[HSE06 ΔSCF on r2SCAN+rVV10 geometries] a-Si₃N₄ surface at coverages of 4.3 nm⁻² for NH₂ and 4.3 nm⁻² for NH, Cl atom (bonded to B; one of 3 alike) of intact adsorbed BCl3, areal coverage of 0.86 per square nanometer (remark: its lab check passed, but had no case like this; one small patch, and a learned potential made the glass; the surface is metastable, as it has a lower form): chlorine 2p3/2 ionisation energy referred to the adsorbate-free surface's vacuum level after calibration against a single measured line = 202.84 eV
[optB88-vdW//rev-vdW-DF2] SiH₃SiH₂ adsorbed on the silicon-terminated (112) face of tetragonal MoSi₂ already covered with 12.1 oxygen atoms per square nanometer, cell cross-section 1.24 nm^2 (remark: the same calculation in rev-vdW-DF2 missed its lab check on clean surfaces; the surface itself rearranges; the layer has a lower arrangement that the search missed; may include a further rebuilding of the surface): reaction energy of formation from gaseous SiH₄ and gaseous H₂ = -0.47 eV, adsorption energy difference from the bare surface (positive if weaker) = 0.47 eV
[r2SCAN+rVV10] Mo(110)-(2×1)-O (θ = 1/2, 3-fold hollow sites), O atom (in C5O5W; bonded to C; O-C 1.13 Å) of reacted W(CO)6 (split into C5O5W (on Mo and O) and CO (on Mo)), areal coverage of 0.89 per square nanometer (remark: other products may be lower): Δz above the uppermost heavy atom of the adsorbate-free surface = 3.3 angstrom
[PBEsol on rescaled r2SCAN geometries] TiN (titanium nitride) (#225), O at a vacancy trap on the Ti sublattice, O coordination: 3 Ti + 4 N (remark: not checked against measurements): ZPE-uncorrected E_bind(O_i–vacancy) with attraction taken as positive = 0.88 eV, vacancy trap binding energy for the oxygen interstitial (attraction positive, r2SCAN ZPVE included) = 0.90 eV
[rev-vdW-DF2//r2SCAN+rVV10] clean Ru(0001), TiCl4 adsorbed on a full inhibitor layer of (dimethylamino)trimethylsilane (bound by SiMe3(NMe2) → SiC5H14N* + ½ H2; 1.9 per nm²), less one molecule per cell,, simulation cell cross-section 1.57 nm² (remark: not checked against measurements): adsorption energy of the intact molecule, negative when bound = -3.12 eV
[rev-vdW-DF2] subsurface interstitial H under the ferromagnetic Ni(111) surface, H areal density 2.1 nm⁻², energetically preferred site between 2.15 and 4.3 Å deep: z(H) − z(top atoms of clean surface) = -3.00 angstrom, nearest H–Ni separation = 1.77 angstrom, H Bader charge = -0.17 e, change in the slab's magnetic moment = -0.6 μB
[HSE06-D3(BJ)//r2SCAN+rVV10 with a CCSD(T) cluster correction] (2×1) Si(100) with one bromine atom chemisorbed on each atom of the surface dimers, etch step (*Si)2(*SiBr)SiBr + HF(g) → (*Si)2(*SiBr)SiF + HBr(g) (HF replacing Br), supercell cross-section 1.18 nm² (remark: r2SCAN+rVV10 missed its lab check on barriers): activation barrier relative to the adsorbed reactants = 1.39 eV, ETS (relative to separated reactants) = 1.30 eV, reverse barrier height measured from the adsorbed product state = 1.57 eV, overall reaction barrier, taken as the greatest climb from any state to a later one on the energy profile including desorption = 1.39 eV
[r2SCAN] InGaZnO₄ (amorphous, quench rate = 3 K/ps), O atom (bonded to 1 In and 2 Ga; 2.98 Å from the defect) at an O vacancy holding one H (charge -1; as H on metal; the missing O was bonded to 2 In, 1 Ga and 1 Zn; nearest metals In at 1.3 Å, In at 2.1 Å, Ga at 2.3 Å, Zn at 2.7 Å and Ga at 3.4 Å) (remark: such values missed their lab check; a learned potential made the glass; metals trap two of the electrons, and in HSE06 such forms are almost never as stable as charge +1): C_Q(¹⁷O) = 3.81 MHz, EFG asymmetry parameter η = 0.45
[LAK on r2SCAN geometries] amorphous In-Ga-Zn-O (In:Ga:Zn = 1:3:6), Zn atom (bonded to 5 O; to 4 O without the defect; 2.52 Å from the defect) at interstitial H (charge -1; as a hydroxyl; nearest metals Ga at 2.3 Å, Zn at 2.4 Å, Zn at 2.5 Å, Zn at 2.6 Å and Zn at 2.6 Å) (remark: such values missed their lab check; a learned potential made the glass; metals trap two of the electrons, and in HSE06 such forms are almost never as stable as charge +1; includes a lasting rearrangement of the glass): ⁶⁷Zn NQCC (C_Q) = 13.0 MHz
[LDA on r2SCAN+rVV10 geometries] a free-standing (010) film of 6 cation layers cut from monoclinic (P21/c) HfO2, with 2 NH3 taken up on each face per 26 Å² cell (remark: not checked against measurements): γ_surf (mean of both faces, relative to the crystal and free NH3 at 0 K) = 0.34 J/m^2, E_rel w.r.t. monoclinic P21/c bulk and NH₃(g) at 0 K = 93.1 meV per cation, ΔE_ads per NH₃ vs. the bare slab (exothermic if negative) = -1.145 eV
[r2SCAN with half a core hole] amorphous In-Ga-Zn-O (In:Ga:Zn = 2:1:2), O atom (neighbours Ga at 1.80 Å (which has 5 O), Zn at 1.94 Å (4 O), In at 2.08 Å (6 O)), pristine, quenched model 2, 1 eV broadening, energies calibrated against the measured ZnO peak (remark: such values missed their lab check; a learned potential made the glass): photon energy at which the O K-edge absorption cross section first reaches 0.25 Mb = 532.76 eV, centre of gravity of the oxygen K-edge X-ray absorption spectrum over 528–548 eV = 538.91 eV, oxygen K-edge absorption peak energy (1st of 3 peaks) = 534.9 eV, absorption peak position E_peak at the O K edge (peak 2 of 3) = 538.2 eV, O K-edge XAS peak energy E_peak (3rd of 3) = 540.7 eV
[r2SCAN-D4//ωB97X-D3(BJ)] the gas-phase dissociation OsO3F2 → OsO3F + F (remark: not checked against measurements): 0 K bond dissociation energy = 3.39 eV
[PBEsol + transition-state theory with r2SCAN vibrations] W₅Si₃ (pentatungsten trisilicide) (#140), tungsten vacancy (remark: the same calculation in r2SCAN missed its lab check on diffusion in compounds): log10 Dd ∥ c (defect diffusivity in cm²/s, T = 300 °C) = -25.1
[LAK + Boltzmann transport with a constant mean free path] BaPdSn₃ (#107), r2SCAN-relaxed structure (remark: not checked against measurements): transverse ordinary magnetoresistance Δρ/ρ0 (three-axis mean, B × mean free path = 100 T·nm) = 2.1 %, transverse ordinary magnetoresistance Δρ/ρ0 (three-axis mean, B × mean free path = 1000 T·nm) = 51 %, ordinary (orbital) longitudinal magnetoresistance averaged over three axes at a field–mean-free-path product of 100 T nm = 1.3 %, ordinary (orbital) longitudinal magnetoresistance averaged over three axes at a field–mean-free-path product of 1000 T nm = 21 %
[PBEsol (partly with r2SCAN force constants) + T-matrix and Boltzmann transport] wurtzite AlN (P63mc), interstitial Cl, charge +1, no free-carrier scattering, 1e20 defects/cm³, averaged over directions (remark: the same calculation in r2SCAN missed its lab check on dopants that give free carriers; the defect's scattering is probably a little low): LTC at room temperature with a 20 nm boundary MFP = 25.4 W/mK, LTC at room temperature with a 100 nm boundary MFP = 48.6 W/mK, LTC at room temperature with a 1000 nm boundary MFP = 78.1 W/mK
[ωB97M(2)//PBE0-D3(BJ)] gas-phase reaction AlH2Br → AlH2 + Br (remark: not checked against measurements): enthalpy of reaction at 298 K = 435.2 kJ/mol
[HSE06 on r2SCAN geometries] heavily In-doped 4H-SiC (P6_3mc) with 2.78% substitution on the C sublattice (1.3×10²¹ cm⁻³), ordered neutral h-site dopants, 4 Si neighbors, undoped-host lattice (r2SCAN), site sym. 3m, w/o SOC (remark: not checked against measurements; another form is close in energy, and other methods may prefer it; one dopant per cell can't show mixed charge states): number of itinerant carriers in the host bands per dopant = 0.00
[ωB97M-V/SMD//B3LYP-D4] Zr(OH)₃-NHZr(OH)₃ + H2O reaction (aq, Zr–N cleavage, cluster model of oxidized Zr nitride surface), pure-water hydrolysis, 3 explicit water molecules added (remark: this method missed its lab check; rough, as its top isn't a saddle; the metal has fewer neighbors than in many solids, so may react far more easily than its film; the metal may hold too few waters; ωB97M-V's barriers on metals are below measured ones; forms with a further bridge, which can be much lower, were left out): Gibbs energy of activation at 25 °C taken as the largest increase from the reactants or any preceding minimum = 43.9 kJ/mol, log10 of the Eyring rate constant per bond (s⁻¹) in pure water at 25 °C = 5.1
[scalar-relativistic PBE0] an isolated pair of neutral V and Ag atoms, lowest electronic state found, relative to the separate atoms (remark: not checked against measurements): interatomic potential at 1.2 Å = 51.96 eV, interatomic potential at 1.3 Å = 33.95 eV, interatomic potential at 1.4 Å = 22.07 eV, interatomic potential at 1.5 Å = 14.26 eV, interatomic potential at 1.6 Å = 9.156 eV, interatomic potential at 1.8 Å = 3.413 eV
[r2SCAN] Ba-substituted polar orthorhombic Hf₀.₇₅Zr₀.₂₅O₂ with Ba on 3.12% of cation sites and 1.56% of the O sites vacant to compensate it, fully relaxed, single Hf₂₃Zr₈BaO₆₃ SQS (remark: not checked against measurements): one third of the trace of the optical dielectric tensor = 4.77
[transition-state theory on r2SCAN+rVV10] a-SiO₂ with an OH site density of 4.1 sites/nm², reaction O-[C3H9Si]* + MoCl5 → O-MoCl4* + [C3H9Si]Cl at a full inhibitor layer of (dimethylamino)trimethylsilane (bound by SiMe3(NMe2) + H* → SiC3H9* + C2H7N; 2.8 per nm²), less one molecule per cell,, supercell area 1.45 nm², p_gas = 10 Pa (remark: not checked against measurements; an unconfirmed saddle; one patch of a glass that a learned potential made; the slab has a lower form; with estimated vibrations): log10 of the net rate per site in s⁻¹ at 250 °C, ignoring competing reactions = -12.4, log10 of the net rate per site in s⁻¹ at 400 °C, ignoring competing reactions = -9.8, log10 of the net rate per site in s⁻¹ at 550 °C, ignoring competing reactions = -8.1
[HISS] a Si dangling bond (backed by three Si) near the interface of Al2O3 on Si(001), 0.9 Å into the Si from interface 1, the upper (001) face of Si against Al2O3, total charge +1, reaction: Si-H + H in a bond of the channel → bare Si + H2 (remark: one path at one site in one model; an end point may not be fully relaxed; more than one step, with one saddle converged; the same calculation in HSE06 missed its lab check): ETS − [E(DB⁰) + E(H₂, gas) + E(h⁺ at Si VBM)] = 0.18 eV
[detailed balance with unit sticking on r2SCAN+rVV10//rev-vdW-DF2] AlBr₂I/Al₃Ta(110) (Al-terminated) (remark: the same calculation in rev-vdW-DF2 missed its lab check on binding energies): log10 k_des (s⁻¹) at 200 °C = -9.7, log10 k_des (s⁻¹) at 300 °C = -5.0, log10 k_des (s⁻¹) at 400 °C = -1.8
[r2SCAN ΔSCF on r2SCAN+rVV10 geometries] clean (010)-oriented NiSi surface (Pnma convention, b shorter than a and c), Xe atom (bonded to Ni of the surface) of reacted XeF2 (split into Xe (on Ni) and 2 × F (on Si)), areal coverage of 0.89 per square nanometer (remark: its lab check passed, but had no case like this; the thin slab distorts; the surface is metastable, as it has a lower form; other products may be lower): EB(Xe 3d5/2) (EF = 0, calibrated to one experimental line) = 670.20 eV